| crystal | symmetry | method | width of hyperbolic range [eV] | mean interband ε2 from 800 to 2500 nm |
|---|---|---|---|---|
| Y3NiPd2 | P2_1/m | r2SCAN | 0.00 | 34 |
| La8ZnAl2 | Immm | r2SCAN | 0.00 | 56 |
| YScCu3 | Cmcm | r2SCAN | 0.00 | 51 |
| Ba2PtGa | R3m | r2SCAN+rVV10 | 0.00 | 25 |
| SnTaS3 | Pnma | r2SCAN+rVV10 | 0.41 | 5.5 |
| Hf2Cu2Ga | P4/mbm | r2SCAN | 0.00 | 36 |
| Ta4W3Ir | Pmmm | r2SCAN | 0.00 | 45 |
| PtAu3Zn8 | Fmmm | r2SCAN | 0.00 | 27 |